{"compound": "reaction 3 Rh(CH2CHCH2)3(g) + 4/3 Si3H8(g) → Rh3Si4(s) + 9 CH3CHCH2(g) + 5/6 H2(g)", "method": "CCSD(T) with measured sublimation enthalpies and rev-vdW-DF2's formation energy of the solid", "enthalpy of reaction at 298 K [eV]": -12.21}
{"compound": "Sc3Cu4Si4", "space_group": "Immm, no. 71", "system": "crystal structure from r²SCAN, cell edges a, b, c in order of increasing length", "method": "GGA-PBEsol", "resistivity–mean free path product for transport along a, constant-λ approximation [×10⁻¹⁶ Ω m²]": 20.8, "ρ₀λ product along b (constant mean free path approximation) [×10⁻¹⁶ Ω m²]": 24.9, "ρλ along the c axis at constant λ [×10⁻¹⁶ Ω m²]": 46.7, "resistivity × mean free path (constant MFP, based on direction-averaged conductivity) [×10⁻¹⁶ Ω m²]": 27.4}
{"compound": "Ge", "space_group": "Fd-3m, no. 227", "system": "γ-line for a rigid shift of 1/6[11-2] on the (111) plane, glide set, free-electron concentration of 10×10²⁰ cm⁻³", "method": "HSE06 on r²SCAN geometries", "remark": "not checked against measurements; the cell has little or no gap", "γ_usf with in-plane atomic positions held fixed and relaxation along the plane normal [mJ/m²]": 1745, "γ-surface energy at the full slip vector, atoms relaxed only perpendicular to the slip plane [mJ/m²]": 55.9}
{"compound": "diamond-cubic Si (Fd-3m) with 3.12% of its atoms replaced by Tl (1.5×10²¹ cm⁻³)", "system": "periodic array of neutral dopants, at the undoped r2SCAN lattice, no spin-orbit coupling", "method": "TASK on r²SCAN geometries", "remark": "not checked against measurements", "Bloch spectral weight of the unfolded band at the Fermi level EF [%]": 60, "contribution of thallium orbitals to the band on the Fermi surface (FS) [%]": 15, "host band weight on the substitution site before doping (at the Fermi surface) [%]": 3.1}
{"compound": "a-TiO2 slab with 4.1 surface OH per nm²", "system": "reaction [C4H9O3P]H* + MoCl5 → [C4H9O3P]MoCl4* + HCl at a full inhibitor layer of butylphosphonic acid (bound by BuPO3H2 + OH* → PC4H10O3* + H2O; 3.4 per nm²), less one molecule per cell,, 1.46 nm² supercell", "method": "optB88-vdW//r²SCAN+rVV10", "remark": "not checked against measurements; one patch of a glass that a learned potential made; the reference layer relaxed to a lower form", "ΔE, separated reactants → separated products [eV]": -0.39}
{"compound": "gaseous TeF2⁻", "system": "doublet, anion of: tellurium difluoride", "method": "ωB97X-D3(BJ)", "ω_1 (harmonic, 4 modes in ascending order) [cm⁻¹]": 71, "ω_2 (harmonic, 4 modes in ascending order) [cm⁻¹]": 190, "ω_3 (harmonic, 4 modes in ascending order) [cm⁻¹]": 392, "ω_4 (harmonic, 4 modes in ascending order) [cm⁻¹]": 432}
{"compound": "perovskite SrTiO3 with 4 Ca for Sr in 8 formula units", "system": "one quasi-random cell, (001) film at +1% biaxial strain, space group Pm, pseudocubic axes a ≤ b", "method": "LDA", "remark": "not checked against measurements; the perovskite cell's tilts and polarity may come from its cation order; for one orientation of the dopants; omits the quantum motion that keeps real SrTiO3 non-polar; includes local shifts around the defects", "mean Ti polar displacement along the a axis [Å]": 0.144, "average polar displacement of Ti along b [Å]": 0.059, "mean Ti polar displacement along the c axis [Å]": 0.000}
{"compound": "dissociative electron capture by In(O2CH)3 in the gas phase giving In(O2CH)2 + O2CH⁻", "method": "PBE0-D3(BJ)//ωB97X-D3(BJ)", "remark": "not checked against measurements", "minimum energy thermochemically required for the reaction at 0 K [eV]": 0.59}
{"compound": "the gas-phase dissociative ionization e⁻ + SiH2BrI → SiH2I⁺ + Br + 2 e⁻", "method": "ωB97M-V//ωB97X-D3(BJ)", "remark": "not checked against measurements", "minimum energy thermochemically required for the reaction at 0 K [eV]": 11.41}
{"compound": "cubic BAs", "space_group": "F-43m, no. 216", "system": "point defect F_As", "method": "HSE", "zero-phonon line for electron capture in charge state +1 [eV]": 1.21, "lattice relaxation energy for electron capture by the +1 charge state [eV]": 0.12, "mean phonon energy of the q → q − 1 electron-capture transition with q = +1 [meV]": 60, "Huang–Rhys factor S (lower bound, electron capture, q = +1)": 2.0, "classical nonradiative multiphonon (NMP) barrier for electron capture in charge state +1 [eV]": 2.48, "PL peak position for radiative electron capture by the +1 charge state [eV]": 1.09}
{"compound": "β-Si3N4(0001) with 6.0 NH2/nm² and 6.0 NH/nm²", "system": "band of the antisymmetric Mo-F stretch of F bonded to Mo (mixed with the wag of NH2 bonded to Si; motion of the slab's own bonds; 5 modes per cell) at the reacting site before the step N-MoF5* + NH3 → N-MoF4(NH2)* + HF (earlier: MoF6 binds at N-H and loses F as HF; one surface proton had also moved), cell area 1.5 nm²", "method": "rev-vdW-DF2", "remark": "such values missed their lab check in r2SCAN+rVV10; less sure, as it couples to atoms that were held", "intensity-weighted band centre (harmonic) [cm⁻¹]": 534}
{"compound": "amorphous mixed oxide of indium, gallium and zinc in the atomic proportions 1:2:1", "system": "O atom (bonded to 3 Ga; 3.74 Å from the defect) at interstitial H (charge -1; as H on metal; nearest metals Ga at 1.6 Å, Zn at 2.1 Å, Ga at 2.7 Å, Ga at 3.1 Å and Ga at 3.2 Å)", "method": "HSE06 on r²SCAN geometries", "remark": "such values missed their lab check; a learned potential made the glass; usually not the lowest form at this charge; includes a lasting rearrangement of the glass", "¹⁷O quadrupolar coupling constant C_Q [MHz]": 5.75}
{"compound": "single Ru adatom on Cu(111) with 0.25 ML Ta substituted into the top layer", "method": "r²SCAN+rVV10", "remark": "this method missed its lab check on metal adatoms; the added element's arrangement is assumed; one such structure, met by chance", "Ead from the free atom, after surface incorporation or rearrangement [eV]": -6.566}
{"compound": "aqueous cleavage of the Si-Si bond of Si(SiH3)(CH3)(OH)-SiH3 (a cluster model of silicon with carbon) by water", "system": "pure water, 3 explicit water molecules added, direct adduct-free alternative to the lowest pathway identified", "method": "ωB97M-V/C-PCM//B3LYP-D4", "remark": "this method missed its lab check", "Gibbs free energy barrier at 25 °C (largest rise from the reactants or any preceding minimum) [kJ mol⁻¹]": 113.5}
{"compound": "amorphous In-Ga-Zn oxide (In:Ga:Zn = 2:1:3)", "method": "r²SCAN", "remark": "a learned potential made the glass", "percentage of 3-coordinated O [%]": 31, "percentage of 4-coordinated O [%]": 67, "percentage of 5-coordinated O [%]": 2}
{"compound": "bare a-InGaZnO4 surface", "system": "C atom (in CH3; bonded to 3 H, and to Ga of the surface) of reacted GaMe3 (split into C2H6Ga (on O) and CH3 (on Ga)), coverage 0.86 × 10¹⁴ cm⁻²", "method": "r²SCAN on r²SCAN+rVV10 geometries", "remark": "one small patch, and a learned potential made the glass; other products may be lower", "Bader effective charge of carbon in the ground state [e]": -0.45, "Bader atomic charge q(C) in the core-hole final state, hole charge counted [e]": -1.22, "number of electrons gained by the adsorbate on core-hole formation from Bader analysis, which overestimates the charge transfer": 0.38}
{"compound": "Ta4F20 in solid form", "system": "crystalline molecular solid, C2/m symmetry, primitive-cell Z = 1", "method": "r²SCAN-D4//rev-vdW-DF2", "remark": "the same calculation in rev-vdW-DF2 missed its lab check on differences between like compounds; melting and decomposition are ignored; a very soft mode may overstate the entropy and pressure", "base-10 logarithm of the vapor pressure in Pa at 0 °C": -3.1, "base-10 logarithm of the vapor pressure in Pa at 25 °C": -1.1, "base-10 logarithm of the vapor pressure in Pa at 50 °C": 0.6, "base-10 logarithm of the vapor pressure in Pa at 100 °C": 3.3, "T_sub(P_vap = 1 Torr) [K]": 350}
{"compound": "ordered Hf0.5Zr0.5O2", "space_group": "Pc, no. 7", "system": "O_i–Si_Hf, polar orthorhombic phase, Hf and Zr in alternate (001) planes, charge 0, C1 symmetry, atom: the defect's O, with 1 O, 1 Si and 1 Zr as neighbours", "method": "r²SCAN", "remark": "the structure may be metastable in r2SCAN", "highest single-atom vibrational wavenumber with all other atoms frozen [cm⁻¹]": 794, "Einstein wavenumber along the intermediate principal axis (all other atoms fixed) [cm⁻¹]": 540, "single-atom vibrational frequency in the softest direction with all other atoms frozen [cm⁻¹]": 277}
{"compound": "amorphous SiO2 with 4.1 OH per nm²", "system": "tetrakis(dimethylamido)hafnium adsorbed on a full inhibitor layer of HCOOH (bound by HCOOH + OH* → CHO2* + H2O; 4.1 per nm²), 1.45 nm² cell, gas at 10 Pa", "method": "transition-state theory on rev-vdW-DF2//r²SCAN+rVV10", "remark": "not checked against measurements; one patch of a glass that a learned potential made; the slab has a lower form; with estimated vibrations", "common logarithm of the fraction of sites occupied by the intact molecule at equilibrium at 250 °C, disregarding reactions": -12.8}
{"compound": "cubic Y2O3", "space_group": "Ia-3", "system": "Mn on Y's site, on the 8a site with 6 O neighbours at a mean 2.28 Å", "method": "r²SCAN", "manganese Bader net charge at a total defect charge of +1 [e]": 1.99, "manganese Bader net charge at a total defect charge of 0 [e]": 1.79, "manganese Bader net charge at a total defect charge of -1 [e]": 1.50}
{"compound": "otherwise H-covered Si(001)-2×1", "system": "reaction GeH3CH3(g) → GeH2CH3* + H* (dissociative adsorption) at the two atoms of one dimer (bare Si and bare Si), 2.36 nm² cell", "method": "HSE06-D3(BJ)//r²SCAN+rVV10 with a ωB97M-V cluster correction", "remark": "r2SCAN+rVV10 missed its lab check on barriers", "ΔE‡ (from the adsorbed state) [eV]": 0.38, "transition state energy with respect to the isolated reactants [eV]": -0.18, "barrier for the reverse reaction [eV]": 2.47}
{"compound": "In0.5Ga0.5P(001)-2×2:H", "system": "reaction GaCH3(g) + H* → GaH(CH3)* (insertion in a surface bond) at a surface P atom, 1 H/dimer, cell area 1.28 nm²", "method": "r²SCAN+rVV10", "remark": "not checked against measurements; one random arrangement of the alloy", "ΔE‡ (from the adsorbed state) [eV]": 0.52, "transition state energy with respect to the isolated reactants [eV]": -0.37, "barrier for the reverse reaction [eV]": 1.30}
{"compound": "TaNBr* → TaBr* + N* on ε-TaN(10-11) (N-terminated)", "method": "harmonic transition-state theory on r²SCAN+rVV10//rev-vdW-DF2", "remark": "the same calculation in rev-vdW-DF2 missed its lab check on barriers; the saddle has no imaginary mode on a rigid slab", "200 °C forward rate constant, log10(k/s⁻¹)": -3.0, "300 °C forward rate constant, log10(k/s⁻¹)": -0.2, "400 °C forward rate constant, log10(k/s⁻¹)": 1.8, "log₁₀(k_−1/s⁻¹), reverse step, per site with θ = 1 for each reacting adsorbate, T = 300 °C": 8.4}
{"compound": "gas-phase reaction of NiCl2 with Si2H6 giving the oxidative-addition product Ni(SiH3)2Cl2", "method": "ωB97M-V//ωB97X-D3(BJ)", "remark": "spin-contaminated", "quantum tunnelling correction factor at 100 °C from the Eckart model for the singlet pathway's highest transition state": 1, "quantum tunnelling correction factor at 200 °C from the Eckart model for the singlet pathway's highest transition state": 1, "quantum tunnelling correction factor at 300 °C from the Eckart model for the singlet pathway's highest transition state": 1, "quantum tunnelling correction factor at 400 °C from the Eckart model for the singlet pathway's highest transition state": 1}